Simulation summary

compound; system; theory; remark; result
silanol-terminated SiO2 (α-cristobalite, (101) face) with 4.9 single ≡Si–OH sites per nm²; "Si atom (in Cl3H2HfO3Si; bonded to O and 3 Cl) of the adsorbed product of the step Hf-O-H* + SiCl4 → Hf-O-SiCl3* + HCl (earlier: HfCl4 binds at O-H and loses Cl as HCl, then H2O replaces the grafted group's Cl with OH, releasing HCl (three times)), θ = 0.61 nm⁻²"; r2SCAN ΔSCF on r2SCAN+rVV10 geometries; "its lab check passed, but had no case like this; the product may have lower forms"; "Si 2p3/2 binding energy (referenced to the vacuum level of the adsorbate-free surface, calibrated to one measured line) 108.92 eV; ΔBE(Si 2p3/2) vs. the substrate peak 0.28 eV; Si 2p3/2 CLS in the initial-state approximation, relative to the substrate peak 0.72 eV; ΔBE_final(Si 2p3/2) vs. substrate peak -0.44 eV"
aqueous conversion of [Cu(NH3)4(H2O)2]²⁺ (octahedral, doublet) to [Cu(NH3)4]²⁺ (square planar, doublet); balanced with H2O(l); LC-ωPBE-D3(BJ)/SMD//B3LYP-D4 with no outer waters; not checked against measurements; standard Gibbs free energy change at 25 °C -5.2 kJ mol⁻¹
β-silicon carbide; Zn_C center, RTA at 300 K, 1×10²⁰ cm⁻³ defects in the +4 charge state, Zn displaced on relaxation into an interstitial–vacancy-like pair, without phonon–carrier scattering; HSE06 (partly with r2SCAN force constants) + T-matrix and Boltzmann transport; "the same calculation in r2SCAN missed its lab check on dopants that give free carriers; the defect's scattering is probably a little low; may not be converged in the phonon mesh; from a small supercell, whose images affect the defect strongly"; "upper cutoff frequency for 50% of the cumulative phonon thermal conductivity 1.9 THz; phonon MFP at 50% thermal conductivity accumulation 3500 nm"
the aqueous reaction HF + SiF3(GeH3) → SiF4 + GeH4; undissociated molecules at 1 mol/L in pure water, no explicit solvent; r2SCAN-D4/SMD//B3LYP-D4; "checked against only a few measurements; the continuum hydrates HF too weakly"; Gibbs free energy of reaction at 25 °C -118.3 kJ mol⁻¹
amorphous In-Ga oxide (In:Ga = 3:1); In atom (bonded to 5 O at 2.08 to 2.22 Å), defect-free, quenched sample 2; HSE06 on r2SCAN geometries; "such values missed their lab check, which had only other elements; a learned potential made the glass"; C_Q(¹¹⁵In) 153 MHz
Ru(10-11): cyclo[C(CHC)CH(O)CHCHCHCH]* → cyclo[C(CHC)CH(O)CHCCHCH]* + H*; -; optB88-vdW//rev-vdW-DF2; the same calculation in rev-vdW-DF2 missed its lab check; intrinsic activation energy of the surface step, from the adsorbed reactant 0.71 eV
gas-phase reaction Se(OtBu)2 → Se(OH)(OtBu) + Me2C=CH2; -; ωB97M-V//PBE0-D3(BJ); not checked against measurements; "single-step enthalpy barrier at 298 K 224.0 kJ mol⁻¹; one-step free-energy barrier, ΔG‡, at T = 298 K and p = 1 bar 217 kJ mol⁻¹; one-step free-energy barrier, ΔG‡, at T = 500 K and p = 1 bar 214 kJ mol⁻¹; one-step free-energy barrier, ΔG‡, at T = 700 K and p = 1 bar 210 kJ mol⁻¹"
low-density amorphous InGaZnO4 (5.53 g/cm³); "In atom (with a share of the trapped electrons; neighbours O at 2.18, 2.19, 2.20 and 2.22 Å; nearest metal In at 2.85 Å; 2.13 Å from the defect) at an O vacancy holding one H (charge -1; as H on metal; the missing O was bonded to 2 In and 1 Ga; nearest metals In at 1.9 Å, Ga at 1.9 Å, In at 2.1 Å, Zn at 3.9 Å and Zn at 3.9 Å)"; DFT-r2SCAN; "such values missed their lab check, which had only other elements; a learned potential made the glass; metals trap two of the electrons, and in HSE06 such forms are almost never as stable as charge +1"; "C_Q(¹¹⁵In) -235 MHz; electric field gradient asymmetry parameter 0.88"
cyclo[CH(SiCl2)CHCHCHCH](ads) on NiSi2(111), Si-terminated; -; RPBE//rev-vdW-DF2; the same calculation in rev-vdW-DF2 missed its lab check; ΔEf [HCl(g)/SiH4(g)/CH4(g)/H2(g) reference] 4.88 eV
pristine W(110); ordered monolayer of the thiol C7H8S (R-SH → RS* + ½ H2, R = benzyl), molecular coverage 3.54 nm⁻², 1 per periodic cell; rev-vdW-DF2; not checked against measurements; "average reaction energy per adsorbate (uncoated surface and gas as reference, negative = favourable) -2.89 eV; monolayer formation energy per unit area from the uncoated surface and the gas (negative if favourable) -10.2 eV/nm²; work function of the bare surface 5.09 eV"
H-covered Si(100)-p(2×1) with all dimers doubly occupied (one H per dimer Si); "Cl atom (in Cl3Si; bonded to Si; one of 3 alike) of the adsorbed product of the step Si-H* + SiCl4 → Si-SiCl3* + HCl, θ = 0.85 nm⁻²"; r2SCAN ΔSCF on r2SCAN+rVV10 geometries; "its lab check passed, but had no case like this; the product may have lower forms"; Cl 2p3/2 binding energy (referenced to the vacuum level of the adsorbate-free surface, calibrated to one measured line) 204.49 eV
electron-impact fragmentation of Nb(O)H2 gas into a rearranged NbH2⁺ cation and the atomic anion O⁻; -; B2GP-PLYP-D3(BJ)//ωB97X-D3(BJ); not checked against measurements; thermochemical threshold at 0 K 13.64 eV
amorphous In-Ga mixed oxide with a molar In-to-Ga ratio of 1:1; "O atom (bonded to 4 In; 2.96 Å from the defect) at interstitial H (charge -1; as a hydroxyl; nearest metals Ga at 2.4 Å, In at 2.6 Å, Ga at 2.9 Å, Ga at 3.0 Å and Ga at 3.1 Å)"; HSE06 on r2SCAN geometries; "such values missed their lab check; a learned potential made the glass; metals trap two of the electrons, and in HSE06 such forms are almost never as stable as charge +1; includes a lasting rearrangement of the glass"; electric quadrupole coupling constant C_Q of the O-17 nucleus 2.83 MHz
wurtzite gallium nitride; V_N–Li_Ga, total magnetic moment 0 μB for q = +1 and 1 μB for q = 0; DFT-HSE06; "one charge is never the lowest (negative U); such values missed their lab check"; "E_rel (q = +1, from the q = 0 geometry) 0.94 eV; HR factor, q = +1, starting at the q = 0 geometry 42; effective phonon frequency ħΩ for charge state +1 in the +1/0 configuration coordinate diagram 20 meV; E_rel (q = 0, from the q = +1 geometry) 1.05 eV; HR factor, q = 0, starting at the q = +1 geometry 42; effective phonon frequency ħΩ for charge state 0 in the +1/0 configuration coordinate diagram 22 meV"
clean (100)-oriented TiN surface; "reaction MoO2Cl2 → MoO2Cl2* (between the inhibitors) at a full inhibitor layer of pivalic acid (bound by tBuCOOH → C5H9O2* + ½ H2; 3.9 per nm²), less one molecule per cell,, A = 1.78 nm² per cell"; optB88-vdW//r2SCAN+rVV10; "not checked against measurements; the top may be a constrained point on the way into the layer"; transition-state energy referenced to the reactants at infinite separation -0.34 eV
gaseous MoCl5(NHMe2)⁻; triplet, anion of: pentachloro(dimethylamine)molybdenum; ωB97X-D3(BJ); -; ZPE correction 2.812 eV